Calculated properties

ordered Hf0.5Zr0.5O2 [P-1, no. 2], point defect N(O), an ordered alloy, on the 2i site with 1 Hf + 2 Zr + 1 O neighbours at a mean 2.20 Å / DFT-r2SCAN / unpaired electrons (charge +5) 0.0 / unpaired electrons (charge +4) 1 / unpaired electrons (charge +2) 1 / unpaired electrons (charge 0) 1 / unpaired electrons (charge -1) 0.0 / local moment on the N atom (charge +4, in its PAW sphere) 0.51 μB
ferroelectric LiTaO3 [R3c], Sb on Ta's site / DFT-r2SCAN / unpaired electrons (charge +1) 1 / unpaired electrons (charge 0) 0.0 / unpaired electrons (charge -2) 0.0
rutile TiO2 [P42/mnm], Ge on Ti's site / DFT-r2SCAN / unpaired electrons (charge +1) 1 / unpaired electrons (charge 0) 0.0
ordered In0.125Al0.875N [Cm, no. 8], point defect As(i), an ordered alloy / DFT-r2SCAN (remark: the spin is unsure; a lower state may be missing; the guest may have taken a host atom's site) / unpaired electrons (charge +5) 0.0
h-BN, point defect Hf(B) / r2SCAN+rVV10 (remark: the spin is unsure) / unpaired electrons (charge +1) 0.0 / unpaired electrons (charge 0) 1 / unpaired electrons (charge -1) 2 / local moment on the Hf atom (charge 0, in its PAW sphere) 0.32 μB / local moment on the Hf atom (charge -1, in its PAW sphere) 0.63 μB
t-Te, point defect Cr(i) / r2SCAN+rVV10 (remark: a lower state may be missing) / unpaired electrons (charge +2) 4 / unpaired electrons (charge +1) 5 / unpaired electrons (charge 0) 4 / local moment on the Cr atom (charge +2, in its PAW sphere) 3.34 μB / local moment on the Cr atom (charge +1, in its PAW sphere) 3.55 μB / local moment on the Cr atom (charge 0, in its PAW sphere) 3.33 μB
rutile SnO2 [P42/mnm], In on Sn's site / DFT-r2SCAN / unpaired electrons (charge 0) 1 / unpaired electrons (charge -1) 0.0
tetragonal perovskite PbTiO3, point defect As(O), on the 1b site with 1 Ti neighbours at a mean 1.76 Å / DFT-r2SCAN (remark: the spin is unsure) / unpaired electrons (charge +5) 0.0 / unpaired electrons (charge +3) 0.0 / unpaired electrons (charge +1) 2 / unpaired electrons (charge 0) 1 / unpaired electrons (charge -1) 0.0 / local moment on the As atom (charge +1, in its PAW sphere) 0.61 μB
sphalerite ZnTe, point defect O(Te) / r2SCAN+rVV10 / unpaired electrons (charge 0) 0.0 / unpaired electrons (charge -1) 1 / unpaired electrons (charge -2) 0.0 / local moment on the O atom (charge -1, in its PAW sphere) 0.04 μB
polar orthorhombic ZrO2, point defect Ar(i) / DFT-r2SCAN (remark: the spin is unsure; a lower state may be missing) / unpaired electrons (charge +4) 0.0 / unpaired electrons (charge 0) 0.0 / unpaired electrons (charge -1) 1 / local moment on the Ar atom (charge -1, in its PAW sphere) 0.00 μB
α-quartz GeO2, point defect Zr(Ge) / DFT-r2SCAN / unpaired electrons (charge +2) 0.0 / unpaired electrons (charge +1) 1 / unpaired electrons (charge 0) 0.0
ZnInGaO4 [R3m, no. 160], point defect Na(Ga) / DFT-r2SCAN / unpaired electrons (charge 0) 0.0 / unpaired electrons (charge -1) 1 / unpaired electrons (charge -2) 0.0
sphalerite ZnSe, point defect Mo(i) / DFT-r2SCAN (remark: the spin is unsure; a lower state may be missing) / unpaired electrons (charge +3) 3 / unpaired electrons (charge +2) 2 / unpaired electrons (charge +1) 1 / unpaired electrons (charge 0) 0.0 / local moment on the Mo atom (charge +3, in its PAW sphere) 2.40 μB / local moment on the Mo atom (charge +2, in its PAW sphere) 1.61 μB
ScAl7N8 [Cm], S on N's site, an ordered alloy, on the 2a site with 4 Al neighbours at a mean 1.94 Å / DFT-r2SCAN / unpaired electrons (charge +1) 0.0 / unpaired electrons (charge 0) 1
cubic GaP, point defect Fe(Ga) / DFT-r2SCAN / unpaired electrons (charge 0) 5 / unpaired electrons (charge -1) 4 / unpaired electrons (charge -2) 3 / local moment on the Fe atom (charge 0, in its PAW sphere) 3.57 μB / local moment on the Fe atom (charge -1, in its PAW sphere) 3.19 μB / local moment on the Fe atom (charge -2, in its PAW sphere) 2.52 μB
4H-SiC [P63mc, no. 186], point defect Na(C), on the 2b site with 4 Si neighbours at a mean 1.88 Å / DFT-r2SCAN (remark: the spin is unsure) / unpaired electrons (charge +3) 0.0 / unpaired electrons (charge +2) 1 / unpaired electrons (charge 0) 1 / unpaired electrons (charge -1) 0.0